Formula  Symmetry  Method  Electrons per atom (filled shells, Sc 3d)  Band centre from the Fermi level (filled shells, Sc 3d) [eV]  Electrons per atom (filled shells, Hf 5d)  Band centre from the Fermi level (filled shells, Hf 5d) [eV]  Electrons per atom (filled shells, Al 3p)  Band centre from the Fermi level (filled shells, Al 3p) [eV]
Sc-Hf-Al compound Sc5HfAl3  P63/mcm  r²SCAN  1.8  -1.34  3.1  -1.45  2.7  -1.91